DFT results

formula & symmetry & case & method & remark & work function [eV] \\
\hline
TaGe2 & P6222 & (0001) surface, 11.2 Å film & r²SCAN & - & 4.37 \\
LaTe₃ & - & Va_Te[0] defect (6-fold site) in a sheet, 32 atoms per supercell & PBE & - & 5.06 \\
SrAgNiAs2 & I-4m2 & (100) surface, 8.5 Å film & r²SCAN & - & 3.79 \\
orthorhombic PtNiSi₂ & Pmn2₁ & (100)-oriented surface, thickness t = 5.2 Å & PBEsol & - & 4.73 \\
rhombohedral PtTe & R3̄m & (101̄1)-oriented surface, thickness t = 13.5 Å & PBEsol & - & 4.82 \\
tetragonal Ni₂TlS₂ & I4/mmm & (101)-oriented surface, thickness t = 3.6 Å & LDA & - & 4.71 \\
monoclinic Fe₂GaN & P2₁ & (100)-oriented surface, thickness t = 12.2 Å & PBEsol & - & 4.37 \\
Zr2Au & I4/mmm & (100) surface, 6.6 Å film & rev-vdW-DF2 & - & 3.79 \\
L21 TiCo₂Mn & - & (110)-oriented surface, thickness t = 6.2 Å & r²SCAN & doubtful & 4.50 \\
orthorhombic IrCuAl₂ & Cmme & (110)-oriented surface, thickness t = 8.7 Å & rev-vdW-DF2 & - & 5.04 \\
hexagonal TaNbN₂ & P6̄m2 & (112̄0)-oriented surface, thickness t = 7.3 Å & PBE & - & 4.30 \\
MnO & - & (001) film, about 11 Å thick, with Co for the outermost Mn & PW91 & - & 3.77 \\